{"compound": "Mg2Pb2S2TeSe", "space_group": "No. 6", "method": "r2SCAN", "median ħω of optical transitions [eV]": 4.609}
{"compound": "Cl", "space_group": "No. 64", "system": "at 3 GPa", "method": "HSE06+D3", "frequency of the lowest Γ-point optical mode (negative values denote imaginary frequencies) [cm-1]": 51.78}
{"compound": "Cs2CdClI3", "space_group": "Immm", "method": "PET-OMat-S (machine-learned potential)", "volume per atom [Å³ per atom]": 45.8}
{"compound": "MgHgS2", "space_group": "Pmc21", "method": "PBEsol", "remark": "doubtful", "average ε∞": 6.200, "static refractive index n(0) averaged over directions": 2.490}
{"compound": "strontium zinc oxide SrZnO2", "space_group": "No. 166", "system": "(10-10)-plane biaxial strain: +2%, cell clamped out of plane", "method": "r2SCAN", "mh* (harmonic average over directions) [m_0]": 1.453, "strain energy [meV atom⁻¹]": 8.150, "average in-plane stress (tensile positive) [GPa]": 3.513}
{"compound": "intermetallic Pt4Cu3", "space_group": "No. 139", "method": "LDA", "N(E) within ~0.2 eV of EF [states/eV per atom]": 1.037}
{"compound": "BeCd4S5", "space_group": "R3m", "method": "r2SCAN", "mh* (harmonic average over directions) [m_0]": 0.443}
{"compound": "intermetallic NbPtAg3Pd", "space_group": "No. 1", "method": "PBEsol", "volume per atom [Å³ per atom]": 16.0}